First-principles data

crystal, symmetry, method, remark, ΔHf [eV/atom]
tetragonal O4 Sc1 Ta1, I-4m2, PBEsol, -, -3.27
MnHgSe2, R-3m, LDA, -, -0.31
monoclinic Ca4 S1 Se4 Sr2 Te1, C2, r2SCAN, -, -2.27
monoclinic Ag2 C3 Cu1 N3 Se3, Cm, PBEsol, -, 0.34
orthorhombic Br1 F2 K3, Immm, LDA, doubtful: it includes the strain energy of another functional's geometry, -2.56
orthorhombic K2 Li2 S4 Ti1, C222, PBEsol, -, -1.39
tetragonal Al1 Na1 O4 Sn1, I-4, PBEsol, -, -2.09
cubic Al1 N1 Y3, Pm-3m, TM, -, -1.00
hexagonal In2 Se1 Te1, P-6m2, LDA, -, -0.36
tetragonal In3 Ti4 W1, P4/mmm, LDA, doubtful: it includes the strain energy of another functional's geometry, -0.20
orthorhombic As3 Ga1 In3 Sb1, Pmm2, LDA, -, -0.18
L12 Pt3Cd, -, r2SCAN, -, -0.24
hexagonal As1 Au2 Ba2 Sn1, P-6m2, TPSS, doubtful: it includes the strain energy of another functional's geometry, -0.80
tetragonal Hg1 K1 Li1 S2, I-4m2, PET-MAD-S 1.6 (machine-learned potential), -, -1.02
cubic Cd1 Ir1 Pb1 Rh1, F-43m, PBEsol, -, 0.16
tetragonal Al1 Au2 In1 Te4, I-4, HSE06, doubtful: it includes the strain energy of another functional's geometry, -0.37